Calculated properties

## CsCl-type CsAu [Pm-3m], at 1 GPa
r2SCAN results
average electron effective mass: 0.25 m_0

## GeSiO4 [P2, #3], lattice fixed to that of SnSiO4
LDA results
average electron effective mass: 0.80 m_0

## SnGeSi2O8 [Cmm2, #35]
RPBE+D3 results
average electron effective mass: 0.31 m_0

## Li3BiSe3 [R3c, #161]
LAK results
average electron effective mass: 0.52 m_0

## pyrite-type TiO2 [Pa-3], at 8 GPa
PBE results
average electron effective mass: 0.78 m_0
measured: TiO2 (anatase, I41/amd) at ambient pressure: electron mass 1 m_e (approximate)

## cubic CaZrO3 [Pm-3m]
mBJ results
average electron effective mass: 0.62 m_0

## Y2Ni2SiTe [R3m, #160]
PBEsol results
average electron effective mass: 0.48 m_0

## Sn3GeSi2N8 [Pm, #6], (001) biaxial strain, ε = -1.2%
PBEsol results
average electron effective mass: 0.25 m_0

## BeHgZn2Te4 [C2], +2.4% biaxial strain in the (001) plane
GLLB-SC results
average electron effective mass: 0.10 m_0

## Hg6Si2O7 [C2/m, #12], -1.6% axial strain in the [100] direction
LDA results
average electron effective mass: 0.68 m_0

## disilver carbonate (Ag2CO3) [P-1, #2], lattice fixed to that of Na2CO3
revPBE+D3 results
average electron effective mass: 0.54 m_0

## HgInGaTe4 [I-4, #82], (001) biaxial strain, ε = +1.5%
LDA results
average electron effective mass: 0.06 m_0